Calculated properties

At the PBEsol level, an AlInScN₃(010) slab in Imm2 (thickness t = 6.7 Å) shows a γ_surf of 1.03 J/m².